the gas-phase dissociative ionization e⁻ + WO2H(OiPr) → W(O)H(OiPr) + O⁺ + 2 e⁻ was studied in PBE0-D3(BJ)//ωB97X-D3(BJ) (remark: not checked against measurements), where its thermochemical threshold Eth(0 K) equals 21.10 eV.